Task: estimate the HSE06 result for Sr6TiO8 (Fm-3m) (remark: doubtful).
Answer: hole effective mass mh* harmonically averaged over directions 1.269 m₀

Q: What does r2SCAN give for calcium indate (Cmcm) (remark: doubtful)?
A: The hole effective mass mh* harmonically averaged over directions is 1.313 m₀.

Q: What does r2SCAN give for GaBP2 (P3m1)?
A: The hole effective mass mh* harmonically averaged over directions is 0.331 m₀.

Q: What does PBEsol give for Sn2GeN4 (Imma)?
A: The hole effective mass mh* harmonically averaged over directions is 0.829 m₀, the G_VRH is 107.4 GPa, the VRH-averaged elastic modulus E is 270.8 GPa, the max. Γ phonon freq. (computed cell) is 762.9 1/cm, the ν (Hill average) is 0.261 and the hardness (Vickers, empirical estimate) is 16.21 GPa.

Task: estimate the r2SCAN+D3(BJ) result for AlIn2Se3 (P1).
Answer: hole effective mass mh* harmonically averaged over directions 0.326 m₀

Q: What does r2SCAN+D3(BJ) give for Li4H16AsP3C4O12 (P1) (remark: doubtful)?
A: The hole effective mass mh* harmonically averaged over directions is 7.227 m₀.

Q: What does r2SCAN+D3(BJ) give for Zn2HgS3 (P1)?
A: The hole effective mass mh* harmonically averaged over directions is 0.572 m₀, the G_VRH is 30.51 GPa, the VRH-averaged elastic modulus E is 79.89 GPa, the max. Γ phonon freq. (computed cell) is 354.1 1/cm, the ν (Hill average) is 0.309 and the polycrystalline longitudinal elastic wave velocity vl is 4.237 km s⁻¹.

Task: estimate the SCAN+rVV10 result for Al4PAs3 (P3m1).
Answer: hole effective mass mh* harmonically averaged over directions 0.341 m₀